Simulation summary

HfSi2O6 (C2/c) was studied in Boltzmann equation in r2SCAN, where its relative coherence contribution to the lattice thermal conductivity at 300 K (BTE, r2SCAN) equals 3.00 %, its κ_L,max/κ_L,min (r2SCAN, 300 K) equals 1.54, its κ_lat along the lowest-conductivity axis (T = 300 K, r²SCAN) equals 8.86 W/(m·K), its mean fractional phonon linewidth ⟨Γ/ω⟩ at T = 300 K from r²SCAN equals 1.1 % and its orientation-averaged phonon thermal conductivity at 300 K from r²SCAN Boltzmann transport calculations equals 10.75 W/(m·K).
Al2Si2O7 (C2/c) was studied in Boltzmann equation in r2SCAN+rVV10, where its relative coherence contribution to the lattice thermal conductivity at 300 K (BTE, r2SCAN) equals 2.65 %, its r2SCAN Boltzmann-transport lattice thermal conductivity anisotropy (highest/lowest direction) at 300 K equals 1.21, its κ_lat along the lowest-conductivity axis (T = 300 K, BTE, r²SCAN) equals 19.00 W/(m·K), its average frequency-normalised phonon linewidth at 300 K (Boltzmann transport, r2SCAN) equals 0.75 % and its r²SCAN+rVV10 κ_l,avg at T = 300 K equals 20.7 W/(m·K).
Within Boltzmann equation in r2SCAN, MoSm2O6 (C2/c) is found to have a relative coherence contribution to the lattice thermal conductivity at 300 K (BTE, r2SCAN) of 18.63 %, a r2SCAN Boltzmann-transport lattice thermal conductivity anisotropy (highest/lowest direction) at 300 K of 1.41, a κ_lat along the lowest-conductivity axis (T = 300 K, r²SCAN) of 2.36 W/(m·K), an average frequency-normalised phonon linewidth at 300 K (Boltzmann transport, r2SCAN) of 2.36 % and an orientation-averaged phonon thermal conductivity at 300 K from r²SCAN Boltzmann transport calculations of 2.76 W/(m·K).
Cd2Sn2SbP3 (C2) was studied in Boltzmann equation in r2SCAN+rVV10, where its relative coherence contribution to the lattice thermal conductivity at 300 K (BTE, r2SCAN) equals 0.55 %, its r2SCAN Boltzmann-transport lattice thermal conductivity anisotropy (highest/lowest direction) at 300 K equals 1.21, its κ_lat along the lowest-conductivity axis (T = 300 K, BTE, r²SCAN) equals 7.62 W/(m·K), its average frequency-normalised phonon linewidth at 300 K (Boltzmann transport, r2SCAN) equals 0.83 % and its r²SCAN+rVV10 κ_l,avg at T = 300 K equals 8.4 W/(m·K).
Within Boltzmann equation in r2SCAN+rVV10, Cu3BS4 (I-42m) is found to have a relative coherence contribution to the lattice thermal conductivity at 300 K (BTE, r2SCAN) of 0.98 % and an average frequency-normalised phonon linewidth at 300 K (Boltzmann transport, r2SCAN) of 1.24 %.
BeSnAsP (Cc) was studied in Boltzmann equation in r2SCAN, where its relative coherence contribution to the lattice thermal conductivity at 300 K (BTE, r2SCAN) equals 0.11 %, its r2SCAN Boltzmann-transport lattice thermal conductivity anisotropy (highest/lowest direction) at 300 K equals 1.10, its κ_lat along the lowest-conductivity axis (T = 300 K, BTE, r²SCAN) equals 26.67 W/(m·K), its average frequency-normalised phonon linewidth at 300 K (Boltzmann transport, r2SCAN) equals 0.40 % and its lattice thermal conductivity (κ_xx + κ_yy + κ_zz)/3 at 300 K in r2SCAN equals 28.07 W/(m·K).
ordered Sc2Se0.5S2.5 (C2/m) was studied in Boltzmann equation in r2SCAN, where its relative coherence contribution to the lattice thermal conductivity at 300 K (BTE, r2SCAN) equals 3.89 %, its κ_L,max/κ_L,min (r2SCAN, 300 K) equals 3.07, its κ_lat along the lowest-conductivity axis (T = 300 K, r²SCAN) equals 2.70 W/(m·K), its mean fractional phonon linewidth ⟨Γ/ω⟩ at T = 300 K from r²SCAN equals 1.4 % and its orientation-averaged phonon thermal conductivity at 300 K from r²SCAN Boltzmann transport calculations equals 5.23 W/(m·K).
Within Boltzmann equation in r2SCAN, TaZn2N3 (Cmc21) is found to have a relative coherence contribution to the lattice thermal conductivity at 300 K (BTE, r2SCAN) of 0.81 %, a κ_L,max/κ_L,min (r2SCAN, 300 K) of 1.17, a κ_lat along the lowest-conductivity axis (T = 300 K, r²SCAN) of 21.52 W/(m·K), a mean fractional phonon linewidth ⟨Γ/ω⟩ at T = 300 K from r²SCAN of 0.8 % and an orientation-averaged phonon thermal conductivity at 300 K from r²SCAN Boltzmann transport calculations of 22.89 W/(m·K).